At the RPBE on r2SCAN geometries level, the superlattice extrinsic stacking fault on (111) in AuCu3 (space group Pm-3m) (formed by 1/3[-1-12] slip on both of two consecutive planes) (remark: the same calculation in r2SCAN missed its lab check) shows a fault energy of 33.8 mJ/m².

According to PBEsol on r2SCAN geometries, the I1 stacking fault on (0001) in Zr (space group P63/mmc) (normal strain of −3% across the plane (negative = compressive), σ⊥ held at the resulting value and its work included) (remark: not checked against measurements) has a fault energy of 164 mJ/m².

At the PBEsol on r2SCAN geometries level, the antiphase boundary on (110) in AlSb (space group F-43m) (under 3% compressive strain along the plane's normal, counting the work against that constant stress) (remark: not checked against measurements) shows a fault energy of 411 mJ/m².

According to DFT-r2SCAN, the intrinsic stacking fault on (111) in GaP (space group F-43m) (free-electron density of 2×10²⁰ /cm³) (remark: not checked against measurements) has a fault energy of 44.3 mJ/m².

At the LDA on r2SCAN geometries level, the single Shockley stacking fault (3,1) on (0001) in SiC (space group P63mc) (4H polytype, Zhdanov stacking sequence running towards the silicon face, 3% compression perpendicular to the plane, constant-stress conditions with the mechanical work included) (remark: not checked against measurements) shows a fault energy of 21.4 mJ/m².

At the PBEsol on r2SCAN geometries level, the antiphase boundary on (110) in CdTe (space group F-43m) (after sliding sideways from the ideal structure, under 3% tensile strain along the plane's normal, counting the work against that constant stress) (remark: not checked against measurements) shows a fault energy of 868 mJ/m².

At the DFT-r2SCAN level, the intrinsic stacking fault on (111) in InSb (space group F-43m) (in-plane biaxial strain of +2% (positive = tensile)) (remark: not checked against measurements) shows a fault energy of 41.3 mJ/m².

According to LDA on r2SCAN geometries, the intrinsic stacking fault on (111) in InP (space group F-43m) (in-plane biaxial strain of −2% (negative = compressive)) (remark: not checked against measurements) has a fault energy of 14.3 mJ/m².

According to RPBE on r2SCAN geometries, the extrinsic stacking fault on (0001) in Os (space group P63/mmc) (remark: not checked against measurements) has a fault energy of 1114 mJ/m².